With r²SCAN+rVV10, we obtain for monoclinic FeTaSe3 [#11] an energy of formation of -0.70 eV per atom.
Calculations on trigonal Ca7MgPd8Te8O48 [#147] with r²SCANh yield an energy of formation of -1.47 eV per atom.
Calculations on tetragonal MnGaSn [#129] with r2SCAN yield an energy of formation of -0.08 eV per atom.
Calculations on orthorhombic Ca5Al2Bi6 [#55] with r2SCAN yield an energy of formation of -0.76 eV per atom.
Calculations on 2H delafossite AuAlO2 with r2SCAN yield an energy of formation of -2.08 eV per atom.
Calculations on Ta7Nb [I4/mmm] with r2SCAN yield an energy of formation of 0.00 eV per atom.
With r2SCAN, we obtain for orthorhombic Ca2Ga2O5 [#46] an energy of formation of -2.63 eV per atom.
Calculations on orthorhombic ZrRhSi [#62] with r2SCAN yield an energy of formation of -1.16 eV per atom.
Calculations on sillenite Bi12AlO20 with r2SCAN yield an energy of formation of -1.40 eV per atom.
With r2SCAN, we obtain for CdGaSbS [R3m] an energy of formation of -0.51 eV per atom.
With HSE06+D3, we obtain for Ag2BeSiS4 [I-4] an energy of formation of -0.66 eV per atom.
With r²SCAN+rVV10, we obtain for orthorhombic CaSc4O6 [#63] an energy of formation of -3.54 eV per atom.
Calculations on DyTiO3Cl [C2/m] with HSE06 yield an energy of formation of -3.27 eV per atom.
With r²SCAN+rVV10, we obtain for Lu2Zr2O7 [C2/m] an energy of formation of -3.71 eV per atom.
Calculations on hexagonal Sc6ZnTe2 [#189] with r2SCAN yield an energy of formation of -0.70 eV per atom.
With HSE06, we obtain for triclinic ordered Ge0.0625Si0.9375 [#1] an energy of formation of 0.00 eV per atom.
With r2SCAN, we obtain for rhombohedral Mg8RuIr7F48 [#148] an energy of formation of -2.51 eV per atom.
With PBE0, we obtain for monoclinic NaBa17Ca9O27 [#8] an energy of formation of -2.57 eV per atom.
With r²SCANh, we obtain for InGa35N36 [P3m1] an energy of formation of -0.65 eV per atom.
With r2SCAN, we obtain for Ac2CdZn [Fm-3m] an energy of formation of -0.29 eV per atom.
With r²SCAN+rVV10, we obtain for orthorhombic TlZnScS3 [#63] an energy of formation of -1.35 eV per atom.
With optB86b-vdW, we obtain for orthorhombic Y2SiP [#63] an energy of formation of -1.30 eV per atom.
Calculations on trigonal Al35MoN36 [#156] with r2SCAN yield an energy of formation of -1.55 eV per atom.
Calculations on Y3MoO6 [R-3] with r2SCAN yield an energy of formation of -3.33 eV per atom.